Calculated properties

Crystal; Case; Functional; Remark; Result
aqueous cleavage of the Ge-Ge bond of Ge(GeH3)(OH)2-GeH3 (a cluster model of germanium) by HF with acetic acid; explicit solvation by 3 extra waters, 1 molar etchant in preassociated form, associative channel; ωB97M-V/SMD//B3LYP-D4; "this method missed its lab check; the change with temperature is unreliable; ωB97M-V's barriers for Ge and SiGe are far above those from measured etch rates"; "Gibbs free energy barrier at 80 °C (largest rise from the reactants or any preceding minimum) 137.4 kJ/mol; log10 of the Eyring rate constant per bond (s⁻¹) at 80 °C and 1 M preassociated etchant -7.5"
clean Rh(111) surface; "C atom (in C4H4S; bonded to H and C, and to 2 Rh of the surface) of reacted thiophene (rearranged), adsorbed at an areal density of 1.01/nm²"; PBEsol ΔSCF on r2SCAN+rVV10 geometries; "not checked against measurements; other products may be lower"; core-level C 1s binding-energy shift (relative to C bonded to H, C and S in gaseous thiophene, after adding the adsorbate-free surface's work function) -1.82 eV